First-principles data

## tetragonal LiTaO3 (lithium tantalate) (No. 127)
PBE results
relative energy E_rel (reference: R3c structure): 87.79 meV/atom